the anatase polymorph of TiO2 ((100) film at +2% biaxial strain, space group Imma, the ideal anatase cell's axes, single domain at 0 K and fixed strain) was studied in DFT-PBEsol (remark: the same calculation in r2SCAN+rVV10 missed its lab check), where its permittivity between fields of ±1 MV/cm (normal to the film) equals 51.6, its polarization induced by 1 MV/cm (normal to the film) equals 4.48 μC/cm² and its energy density stored at 1 MV/cm (normal to the film) equals 2.23 J/cm³. TiO2 (anatase, 8 f.u.) with Ti partially replaced by 2 La and 1 W (lowest-energy configuration found, relaxed to zero stress, space group P1, parent anatase axes with a ≤ b, single domain at 0 K and constant strain) was studied in DFT-PBEsol (remark: the same calculation in r2SCAN+rVV10 missed its lab check; the anatase cell is probably only metastable; the anatase cell is partly reconstructed), where its permittivity between fields of ±1 MV/cm (along a) equals 48.4, its polarization induced by 1 MV/cm (along a, in the stiffer sense) equals 3.15 μC/cm², its energy density stored at 1 MV/cm (along a, in the stiffer sense) equals 1.47 J/cm³, its polarization induced by 1 MV/cm (along a, in the softer sense) equals 5.24 μC/cm² and its energy density stored at 1 MV/cm (along a, in the softer sense) equals 2.77 J/cm³. Within DFT-PBEsol, a (001)-oriented TiO2/GeO2 superlattice in the rutile structure (3 and 1 cation planes in turn, stress-free, space group Amm2, the ideal rutile cell's axes a ≤ b, single domain at 0 K and fixed strain) (remark: the same calculation in r2SCAN+rVV10 missed its lab check; the cell is polar, so this may be a frozen ferroelectric's response; undoped rutile TiO2 comes out much too soft) is found to have a permittivity between fields of ±1 MV/cm (normal to the layers) of 122, a polarization induced by 1 MV/cm (normal to the layers) of 10.69 μC/cm² and an energy density stored at 1 MV/cm (normal to the layers) of 5.05 J/cm³. Within DFT (LDA), Ca2ZrO4 (Ruddlesden-Popper) (stress-free, space group Pbca, the ideal Ruddlesden-Popper cell's axes a ≤ b, single domain at 0 K and fixed strain) (remark: not checked against measurements) is found to have a permittivity between fields of ±1 MV/cm (along b) of 22.8, a polarization induced by 1 MV/cm (along b) of 1.93 μC/cm² and an energy density stored at 1 MV/cm (along b) of 0.97 J/cm³.